PBE run on YGa5 (P6/mmm) finished: cell volume per atom = 20.3 Å³/atom
PBE run on RbLuS2 (R-3m), on the lattice of CsLuS2 finished: directionally averaged hole effective mass (harmonic mean) = 0.529 m_0